| Formula | Method | Ir-C bond length in the transition state (breaking bond) [Å] | Modulus of the imaginary harmonic frequency of the transition structure on a rigid slab [1/cm] | Bader charge on the adsorbate in the transition state (net) [e] | Zero-point energy correction to the forward activation energy [eV] |
|---|---|---|---|---|---|
| scission of surface-bound IrO(CH$_{2}$CHCH$_{2}$) into surface-bound IrO and CH$_{2}$CHCH$_{2}$ on Ir(211) | rev-vdW-DF2 | 2.24 | 144 | -0.43 | -0.02 |